First-principles data

With HSE06 hybrid DFT, we obtain for BaTeF₆ [C2/m, #12] (remark: doubtful) a bulk modulus B of 39 GPa.

With DFT (PBEsol), we obtain for KTlI₂ [R3m, #160] (lattice fixed to that of RbTlI₂) a low-frequency dielectric constant of 11.4.

Calculations on MoCr₂Al [Fm3̄m, #225] with HSE06 hybrid DFT (remark: doubtful) yield a N(E) within ~0.2 eV of E_F of 0.127 states/eV per atom, a spin polarisation near the Fermi level of -99.87 % and a highest spin magnetic moment among all atomic sites of 2.408 μ_B.

Calculations on Ga₃AlSbP₃ [Pm, #6] with HSE06 hybrid DFT yield a computed lowest direct band-gap energy E_dir of 0.992 eV and a hole effective mass (harmonic mean over directions) of 0.217 m₀.

With DFT-LDA, we obtain for Ba₂MgS₂Br₂ [I4/mmm, #139] a computed band gap of 2.28 eV.

Calculations on Ga₂Al₂NSb₃ [Cm, #8] with r2SCAN meta-GGA yield a N(E) within ~0.2 eV of E_F of 0.111 states/eV per atom.

Calculations on As2Te5 [Fdd2] with r2SCAN meta-GGA (remark: doubtful: it relaxed to a cell whose proportions differ from the given one's by over 8%) yield a hole effective mass (harmonic mean over directions) of 1.377 m₀.

Calculations on BaLaZn₄ [P6/mmm, #191] with DFT (PBEsol) yield a ρλ along the c-axis of 36.99 10⁻¹⁶ Ω m².